Computed values

CaGa2O4 [P21/c], (11-1) surface by r2SCAN => surface energy per unit area 1.22 J m-2